MoF₆* → MoF₅* + F* on Si-terminated Mo₃Si(110) with 14.8 F nm⁻² preadsorbed, 1.35 nm² surface supercell
functional: RPBE//rev-vdW-DF2
remark: the surface itself rearranges; the layer has a lower arrangement that the search missed; the saddle has no imaginary mode on a rigid slab; the layer rearranges into a higher form than its reference, and a lower one may exist; may include a further rebuilding of the surface; the reactant is unbound in this method, so this means little
activation energy (E_a) relative to the adsorbed reactant state: 0.69 eV

carbon dangling bond with three silicon back bonds near the interface between SiO₂ and the polar surfaces of 4H-SiC, 0.8 Å into the 4H-SiC from interface 2, the C face, (000-1), of 4H-SiC against SiO2, total charge 0, reaction: C-H → bare C + H in a nearby bond
functional: r2SCAN + harmonic transition-state theory
remark: one path at one site in one model; only H's modes are counted; no tunnelling; the same calculation in HSE06 missed its lab check
H/D KIE for the reverse step at 125 °C: 3.2

non-crystalline In–Ga–Zn oxide with [In]:[Ga]:[Zn] = 4:1:1, Zn atom (bonded to 4 O; 3.58 Å from the defect) at an O vacancy holding one H (charge +1; as H on metal; the missing O was bonded to 2 In, 1 Ga and 1 Zn; nearest metals Ga at 1.6 Å, Zn at 2.1 Å, In at 2.4 Å, In at 2.5 Å and Ga at 3.2 Å)
functional: LAK on r2SCAN geometries
remark: such values missed their lab check; a learned potential made the glass
zinc-67 quadrupolar coupling C_Q: -14.6 MHz

Ru(0001), with a quarter layer of O in hcp hollows (2×2), gain peak (mostly the C-C stretch of CH bonded to two C and Pt; the 3rd highest in wavenumber of 3 such) in the infrared difference spectrum (after less before, reacting groups only, field normal to the surface, 20 cm-1 line width) of the step Pt(MeCp)Me3 → Pt(MeCp)Me2* + Me*, 1.0 nm² supercell
functional: r2SCAN+rVV10
remark: not checked against measurements; the product may have lower forms
IR intensity gained per cell (single-line equivalent at equal height): 1.2 km/mol

gas-phase reaction CH2CCHNH2 → CH2CCH + NH2
functional: a collision-limit estimate on PBE0-D3(BJ) with Lindemann falloff
remark: not checked against measurements
decadic logarithm of the maximum rate coefficient in s⁻¹ at 300 °C in 100 Pa of N₂: -11.6

shorted capacitor of tetragonal (P4mm) PbZr0.5Ti0.5O3 (001) between Ru(0001) electrodes, 11 cation planes thick, ending in (Zr,Ti)O2, ordered alloy, hcp Ru strained to fit the film, abrupt single-domain model
functional: r2SCAN+rVV10
remark: this method missed its lab check; includes any change in the interface's bonding
electron barrier change ΔΦ_n upon polarization switching (away from the electrode minus toward it): 0.29 eV
λ_eff of the electrode/film interface: 0.016 Å

HfZrO4 (Pc), N on O's site next to Y on Zr's site, polar orthorhombic phase, Hf and Zr in alternate (001) planes, charge 0, at a 3-fold site of O, C1 symmetry
functional: PBEsol at r2SCAN's lattice
d(N–O) at the defect: 1.519 Å

zinc-blende InP (F4̄3m, cubic), substitutional sodium impurity at the indium site (NaIn), total magnetic moment 0 μB for q = 0 and 1 μB for q = -1
functional: HISS
remark: the spin is unsure; one vibration describes it poorly; from an extrapolated curve; such values missed their lab check
electron–phonon coupling strength (Huang–Rhys factor) in charge state 0, from the geometry of charge state -1: 46

hydroxylated monoclinic ZrO2(001), with 7.5 bridging OH per nm², surface O atom (bonded to 2 Zr, and to Si of the adsorbate; accepting an H bond from O; 0.1 Å below the adsorbate-free surface's top heavy atom) beside reacted SiMe3Cl (split into C3H9Si (on O) and Cl (on Zr)), coverage 0.93 per nm²
functional: PBEsol ΔSCF on r2SCAN+rVV10 geometries
remark: its lab check passed, but had no case like this; other products may be lower
O 1s binding energy (referenced to the vacuum level of the adsorbate-free surface, calibrated to one measured line): 536.01 eV
O 1s chemical shift referenced to the substrate's own O 1s line: 0.88 eV

the aqueous equilibrium [Pd(H2O)4]²⁺ + I⁻ ⇌ [PdI(H2O)3]⁺ + H2O
functional: PBE0-D3(BJ)/SMD//B3LYP-D4 with 12 explicit outer waters
remark: the same calculation in ωB97M-V/SMD missed its lab check; the method's mean absolute error on like measurements is 3.3 log units; a structure keeps a stray imaginary mode
log stability constant (log₁₀ K) at 25 °C: 7.9

monoclinic As₂Se₃ (C2/m, monoclinic), substitutional gold impurity at the arsenic site (AuAs), 4i lattice site, nearest-neighbour shell of 3 Se atoms, mean separation 2.47 Å
functional: r2SCAN+rVV10 with HSE06 band edges
remark: a lower state may be missing; this method missed its lab check on levels
zero-phonon line for electron capture in charge state 0: 0.58 eV
relaxation energy E_rel (electron capture, initial charge 0): 0.19 eV
mean energy of the phonons coupled to electron capture by a center of charge 0: 19 meV
lower-bound Huang-Rhys factor for capture of an electron by the defect with charge 0: 9.7
classical barrier for nonradiative electron capture in the 0 charge state: 0.20 eV
300 K emission peak width (FWHM) for capture of a CBM electron by the 0 charge state: 0.24 eV

F-terminated monoclinic HfO₂(001) (7.6 bridging F/nm²), F atom (bonded to Hf of the surface; F-surface Hf 2.01 Å) of reacted NF3 (split into NO (with O from the slab, with no bond to the surface) and 3 × F (on Hf)), θ = 0.95 nm⁻²
functional: r2SCAN ΔSCF on r2SCAN+rVV10 geometries
remark: its lab check passed, but had no case like this; one of several forms of this termination; the surface is metastable, as it has a lower form; other products may be lower
F 1s binding energy (referenced to the vacuum level of the adsorbate-free surface, calibrated to one measured line): 689.77 eV

ferroelectric LiTaO3 (R3c), Sr on Li's site
functional: HSE06
nearest-neighbour distance d_NN of Sr (neighbour: O), charge +1: 2.27 Å
magnitude of the Sr displacement from its lattice site for defect charge +1: 0.48 Å
nearest-neighbour distance d_NN of Sr (neighbour: O), charge 0: 2.27 Å
magnitude of the Sr displacement from its lattice site for defect charge 0: 0.51 Å

intermediate in the aqueous cleavage of the Ge-O bond of Ge(OH)3-OH by OH⁻, 3 further explicit waters, etchant at 1 mol/L, associative path; at this point: adduct
functional: ωB97M-V/SMD//B3LYP-D4
Wiberg bond order (WBO) of the germanium–oxygen bond to the leaving group: 0.57
IAO charge on the central Ge atom: 1.71 e
intrinsic atomic orbital (IAO) charge of the departing oxygen: -0.88 e

the second transition state in the aqueous oxidation of the Si-Si bond of SiH(OSiH3)2-SiH3 (a cluster model of silicon's native oxide) by H2O2 with F⁻, 3 further explicit waters, etchant at 1 mol/L, its parts already together, multistep oxidation; at this point: Si-O forms, Si-Si breaks and O-O breaks
functional: ωB97M-V/SMD//B3LYP-D4
Wiberg index of the scissile Si–Si bond to the leaving group: 0.66
IAO charge on the central Si atom: 1.34 e
intrinsic atomic orbital (IAO) charge of the departing silicon: 0.32 e

cubic BN (F4̄3m, cubic), vacant N site at the perfect dislocation of pure screw character, b = 1/2⟨110⟩, line direction ⟨110⟩, lowest-energy core structure found, one defect per 10.2 Å of line
functional: r2SCAN
remark: this method missed its lab check in Si
segregation energy to the dislocation for charge state +1, sign chosen so that positive means attraction: 2.06 eV
segregation energy to the dislocation for charge state 0, sign chosen so that positive means attraction: 3.29 eV
segregation energy to the dislocation for charge state -1, sign chosen so that positive means attraction: 4.53 eV